Simulation summary

With r2SCAN+rVV10, we obtain for RuCo5 in P-62m a net magnetization of 1.7 Bohr magnetons per atom.

Calculations on Pd6MnV in No. 123 (at 10 GPa) with LDA yield a net magnetization of 0.6 Bohr magnetons per atom.

With LDA, we obtain for NiPt2CoW2 in No. 99 a net magnetization of 0.3 Bohr magnetons per atom.

With r²SCAN, we obtain for Ga3Ru5 in No. 65 a net magnetization of 0.3 Bohr magnetons per atom.

With r²SCAN, we obtain for GaCoV3Te8 in No. 160 (remark: doubtful: the cell's symmetry or starting geometry may have kept it from a lower structure) a net magnetization of 0.4 Bohr magnetons per atom.

With MS-B86bl, we obtain for InFeMn6O2 in No. 225 a net magnetization of 2.2 Bohr magnetons per atom.

Calculations on Ag3CoSc4 in No. 123 (+3.6% [001] uniaxial strain, lateral dimensions fixed) with PBEsol yield a net magnetization of 0.1 Bohr magnetons per atom.

Calculations on Cr3HfC2N2 in No. 166 with PBEsol (remark: not the ground state; doubtful) yield a net magnetization of 0.7 Bohr magnetons per atom.

With PBEsol+D3(BJ), we obtain for C4H8CuN2O4 in P21/c (at 6 GPa) a net magnetization of 0.1 Bohr magnetons per atom.

With rSCAN, we obtain for Ni3CaSiGe3O12 in No. 148 a net magnetization of 0.3 Bohr magnetons per atom.

With r²SCAN, we obtain for CmS2 in P21/m a net magnetization of 0.0 Bohr magnetons per atom.

Calculations on Sn2In3AlMn6Zr in No. 187 (in the ferromagnetic phase) with r²SCAN yield a net magnetization of 1.2 Bohr magnetons per atom.

Calculations on Ni6CuGe in P-6m2 (+3% uniaxial strain along [1-100], other dimensions held) with PBEsol yield a net magnetization of 0.2 Bohr magnetons per atom.

With PBEsol, we obtain for Hf2FeCo in P4/mmm a net magnetization of 0.2 Bohr magnetons per atom.

Calculations on Cr3Ta4C7 in No. 146 (parallel spin alignment) with r²SCAN yield a net magnetization of 0.5 Bohr magnetons per atom.

With r2SCAN+D3(BJ), we obtain for CdIrF6 in R-3 a net magnetization of 0.1 Bohr magnetons per atom.